First-principles data

ordered GaTe₀.₅Se₀.₅ [P6̄m2, hexagonal]
functional: PET-OMat-S+D3(BJ) (machine-learned potential)
bulk modulus K: 30 GPa

ordered In₀.₅Ga₀.₅Sb [Cm, monoclinic], Cm order with 54% unlike pairs
functional: PET-MAD-S 1.6+D3(BJ) (machine-learned potential)
bulk modulus K: 46 GPa

ordered AlAs₀.₅Sb₀.₅ [P4̄m2, tetragonal]
functional: PET-OMat-S (machine-learned potential)
bulk modulus K: 57 GPa

AlSb [F-43m]
functional: r²SCAN
bulk modulus K: 56 GPa
measured: bulk modulus = 58.1 GPa

ordered Hg₀.₅Mg₀.₅S [P6₃mc, hexagonal]
functional: PET-OMAD-S (machine-learned potential)
bulk modulus K: 57 GPa

CuGaSi [F-43m]
functional: GGA-PBE
bulk modulus K: 86 GPa

TiTa₂C₂Si [I4mm, tetragonal]
functional: MACE-MPA-0 (machine-learned potential)
bulk modulus K: 193 GPa

Ga₄Fe₆Li [R3̄m, rhombohedral]
functional: MACE-MPA-0 (machine-learned potential)
bulk modulus K: 112 GPa